Computed values

Q: What does r2SCAN+rVV10 with HSE06 band edges give for the MgGeP$_2$(001) (I$\bar{4}$2d)/SrO$_2$(001) (I4/mmm) interface?
A: The valence offset (film less substrate) is 2.10 eV and the conduction offset (film less substrate) is -0.52 eV.

Task: estimate the r2SCAN+rVV10 with dielectric-dependent hybrid r2SCAN band edges result for the MgSiAs$_2$(110) (I$\bar{4}$2d)/AgGaSe$_2$(110) (I$\bar{4}$2d) interface (remark: not checked against measurements).
Answer: valence offset (film less substrate) 0.21 eV and conduction offset (film less substrate) 0.58 eV

Q: What does r2SCAN+rVV10 with HSE06 band edges give for P-31m PbSb2O6(11-20) on R-3 MnTiO3(0001)?
A: The valence offset (film less substrate) is -1.13 eV and the conduction offset (film less substrate) is -1.27 eV.

Q: What does r2SCAN+rVV10 with HSE06 band edges give for the BaSb$_2$O$_6$(10$\bar{1}$1) (P$\bar{3}$1m)/AlGaN$_2$(010) (Pmc2$_1$) [wurtzite (10-10)] interface?
A: The valence offset (film less substrate) is -1.55 eV and the conduction offset (film less substrate) is -1.07 eV.